First-principles data

ZnCaTeO5(110) [C2/c], 10.1 Å slab by HSE → calculated band gap 3.93 eV
CeMg(110) [Pm-3m], 16.0 Å slab by GGA-PBEsol → density of states within about 0.2 eV of the Fermi level 4.117 states/eV per atom, spin polarisation near the Fermi level 70.30 %, largest spin moment on one atom 1.041 μB
Mo2Ti3WC6 [C2/m], Vac_{C}⁰ defect (next to 1 Mo, 3 Ti and 2 W), 36-atom cell, chemical potentials of the pure elements by HSE (remark: doubtful: it includes the strain energy of another functional's geometry) → formation energy -0.03 eV
AlFe2 [P-3m1] by DFT-LDA → elastic constant C12 136.1 GPa, elastic constant C13 82.33 GPa, elastic constant C33 373.2 GPa, elastic constant C44 83.70 GPa, largest spin moment on one atom 1.951 μB, magnetocrystalline anisotropy (positive for an easy axis) -0.072 meV/atom
ordered LaAs0.5Sb0.5 [P6_3/mmc] by r²SCAN → lattice constant a 4.485 Å, lattice constant c 15.16 Å, density 5.968 g/cm³, mean distance to the nearest neighbour 3.168 Å, shortest distance between two atoms 3.124 Å
rubidium aluminate(110) [I-42d], 11.9 Å slab by HSE12s → ionization energy 5.80 eV
AuMoTi2(110) [P4/mmm], 4.5 Å slab by HSEsol (remark: doubtful: it includes the strain energy of another functional's geometry) → surface energy 2.15 J/m²
LaYSbBi [R3m] by r²SCAN → density of states within about 0.4 eV of the Fermi level 0.129 states/eV per atom
CsInBr2 [C2/c], neutral In vacancy, 32-atom cell, from the pure elements by GGA-PBEsol → formation energy 0.52 eV
Ni3Fe7(100) [C2/m], 6.3 Å slab by HSE (remark: doubtful: it includes the strain energy of another functional's geometry) → surface energy 1.90 J/m²
InCaClBr2(110) [Cmcm], 12.2 Å slab by DFT-LDA → electron affinity 3.32 eV
IrCoGe4 [P4/mmm], (101) surface, 13.3 Å film by BLYP → density of states within about 0.2 eV of the Fermi level 0.482 states/eV per atom
Ag5Al7 [Pm], Pt substituting for Ag (site 4 of 5), 1 in 10 by vdW-DF3-opt2 → density of states within about 0.4 eV of the Fermi level 0.318 states/eV per atom
Ba4LaRu3O12 [C2/m], Mn substituting for Ru (site 1 of 2), 1 in 6 by HSE03 → net spin moment of the cell 13 μB, largest spin moment on one atom 2.614 μB
C40 titanium disilicide by r2SCAN-L (remark: doubtful: it includes the strain energy of another functional's geometry) → formation energy -0.41 eV per atom; vs measured: TiSi2 (Fddd): formation enthalpy -42.9 kcal/mol (298 K)
Al5W [P6_322], Ru_{Al} defect (site 1 of 3), 1 of 40 replaced by r²SCAN → density of states within about 0.4 eV of the Fermi level 0.281 states/eV per atom
MgAg4Al2 [R-3m] by PET-OMat-S (machine-learned potential) → lowest optical phonon at the zone centre (negative if imaginary) 54.68 cm⁻¹
ReSSe [I-4m2], Br_{S} defect, 1 of 8 replaced by r²SCAN → net spin moment of the cell 1 μB, largest spin moment on one atom 0.306 μB
Cu2Ru3TaTi4 [Cm], Ti_{Ru}⁰ defect (next to 3 Ta and 5 Ti), 30-atom cell, chemical potentials of the pure elements by MACE-MPA-0 (machine-learned potential) → formation energy 1.20 eV
CaF2 [Fm-3m], (311) surface, 11.5 Å film by DFT-LDA → electron affinity 1.87 eV
ZrCu2Na2S4(001) [C2/m], 19.5 Å slab by HSE → calculated band gap 0.96 eV
Fe4MoV5 [P4/mmm] by GGA-PBEsol → transverse speed of sound in a polycrystal 3.119 km/s, elastic Debye temperature 456.3 K
Al3ZnCu4 [Pmma], Vac_{Cu}⁰ defect (site 1 of 2), 32-atom supercell by GGA-PBEsol → density of states within about 0.4 eV of the Fermi level 0.229 states/eV per atom
SnInAg14 [P4/mmm] by MS-B86bl → density of states within about 0.4 eV of the Fermi level 0.284 states/eV per atom
CrPd12Bi3 [P4/mmm], neutral Pd-on-Bi antisite (site 2 of 2), 32-atom cell by r²SCAN → density of states within about 0.4 eV of the Fermi level 0.757 states/eV per atom, spin polarisation near the Fermi level 26.69 %, net spin moment of the cell 7.108 μB, largest spin moment on one atom 3.594 μB
α-iron disilicide, Ru_{Si} defect, 1 of 16 replaced by DFT-LDA (remark: doubtful: it includes the strain energy of another functional's geometry) → substitution energy 1.31 eV
ilmenite-type ZnSnO3 [R-3], Cr substituting for Sn, 1 in 8 by GGA-PBEsol → net spin moment of the cell 2 μB, largest spin moment on one atom 1.690 μB
cadmium germanium phosphide chalcopyrite by DFT-LDA → formation energy -0.09 eV per atom; vs measured: formation enthalpy -0.252 eV/atom
strontium stannate [Imma], Re_{Sr} defect, 1 of 8 replaced by DD-PBE0 (remark: doubtful: the moment doesn't fit the electron count, so bands are partly filled on this k-mesh) → calculated widest gap near the Fermi level 1.329 eV, calculated gap between filled and empty levels 0.000 eV, net spin moment of the cell 3.25 μB, largest spin moment on one atom 2.256 μB; vs measured: undoped SrSnO3 (Pnma): band gap 3.93 eV
WNbCu6Te8 [P-4m2], Nb_{Te}⁰ defect (next to 3 Cu and 1 Nb), 32-atom supercell by GGA-PBEsol → density of states within about 0.4 eV of the Fermi level 0.421 states/eV per atom
SnIn2Mg9 [P4/mmm] by HSE → density of states within about 0.4 eV of the Fermi level 0.351 states/eV per atom
Pd2GdSi [Pnma] by r²SCAN → bulk modulus 132 GPa